{"formula": "HfZr2S3Se3", "sg": "R3", "xc": "r2SCAN+D3(BJ)", "formation energy [eV/atom]": -1.72}
{"formula": "ScNbNi4Al2", "sg": "P-6m2", "xc": "TM", "formation energy [eV/atom]": -0.48}
{"formula": "C2H3HgClN", "sg": "P21/m", "xc": "vdW-DF-cx", "remark": "doubtful: it includes the strain energy of another functional's geometry", "formation energy [eV/atom]": 0.02}
{"formula": "MgPd6In", "sg": "P4/mmm", "xc": "AM05", "remark": "doubtful: it includes the strain energy of another functional's geometry", "formation energy [eV/atom]": -0.44}
{"formula": "IrCoNi2Al4", "sg": "Fmmm, no. 69", "xc": "DFT (LDA)", "remark": "doubtful: it includes the strain energy of another functional's geometry", "formation energy [eV/atom]": -0.75}
{"formula": "LaSeCl", "sg": "Pmmn, no. 59", "xc": "rev-vdW-DF2", "formation energy [eV/atom]": -2.25}
{"formula": "Ti3TaC2N2", "sg": "R-3m, no. 166", "xc": "RPA@r2SCAN", "formation energy [eV/atom]": -1.32}
{"formula": "SrLuF5", "sg": "C2/c, no. 15", "xc": "BLYP", "remark": "doubtful: it includes the strain energy of another functional's geometry", "formation energy [eV/atom]": -4.19}
{"formula": "Li6Mn5SbO12", "sg": "C2/m", "xc": "PBE+U", "formation energy [eV/atom]": -2.12}
{"formula": "Pb3SnHgS5", "sg": "R3m, no. 160", "xc": "PET-OMat-S (machine-learned potential)", "formation energy [eV/atom]": -0.40}
{"formula": "RbMg4As3", "sg": "P4/mmm", "xc": "PBEsol+D3(BJ)", "remark": "doubtful: it includes the strain energy of another functional's geometry", "formation energy [eV/atom]": -0.61}
{"formula": "CuHg2GaTe4", "sg": "I-42m, no. 121", "xc": "DFT-PBEsol", "formation energy [eV/atom]": -0.18}